Calculations on Ca2Pt2In3Sn (Cm) with r²SCAN yield a DOS near EF (about ±0.4 eV) of 0.347 states/eV per atom.
With mBEEF, we obtain for monoclinic Ga3In3N5As (Cm, no. 8) a DOS near EF (about ±0.4 eV) of 0.071 states/eV per atom.
With r2SCAN+D3(BJ), we obtain for neutral v_Te (site 2 of 4) in monoclinic VZr2HfTe8 (P2/m, no. 10) (supercell size: 24 atoms) (remark: doubtful) a DOS near EF (about ±0.4 eV) of 0.478 states/eV per atom, a degree of spin polarisation around EF of 42.27 % and a M_tot per cell of 4.412 μ_B.
Calculations on tetragonal AlV3 (P4/mmm, no. 123) with AM05 yield a DOS near EF (about ±0.4 eV) of 0.890 states/eV per atom.
With MS1, we obtain for Re_Mo (next to 2 Mo, 8 Pt and 2 W) in monoclinic ordered W0.5Mo0.5Pt (Pm, no. 6) (1/8 substitution) a DOS near EF (about ±0.4 eV) of 0.733 states/eV per atom.
Calculations on Ru_Ni in trigonal In3Ni2 (P-3m1, no. 164) (1/12 substitution) with GGA-PBEsol yield a DOS near EF (about ±0.4 eV) of 0.388 states/eV per atom.
With GAM, we obtain for orthorhombic Ga2Au2Sr (Cmme, no. 67) a DOS near EF (about ±0.4 eV) of 0.454 states/eV per atom.
With SCAN+rVV10, we obtain for neutral V_Ti (site 2 of 2) in orthorhombic IrTi2WO8 (Cmm2, no. 35) (supercell size: 24 atoms) a DOS near EF (about ±0.4 eV) of 0.345 states/eV per atom.
With LDA, we obtain for Pb_Bi in tetragonal BiPd6Zr (P4/mmm, no. 123) (1/4 substitution) a DOS near EF (about ±0.4 eV) of 0.388 states/eV per atom.
With rVV10, we obtain for Sb substituting for Bi in LaNiBi (P63/mmc) (1 in 12) a DOS near EF (about ±0.4 eV) of 0.582 states/eV per atom.
Calculations on orthorhombic AlTi2HfN (Cmcm, no. 63) with r2SCAN+SOC yield a DOS near EF (about ±0.4 eV) of 0.519 states/eV per atom.
Calculations on Sc_Y in trigonal In3NiRh2Y3 (P31m, no. 157) (1/9 substitution) with rev-vdW-DF2 yield a DOS near EF (about ±0.4 eV) of 0.655 states/eV per atom.